We ran hybrid DFT (HSE06) on orthorhombic Sr$_4$ScAlO$_6$Cl$_2$ in Pmma and found that its computed VBM–CBM gap is 5.5 eV.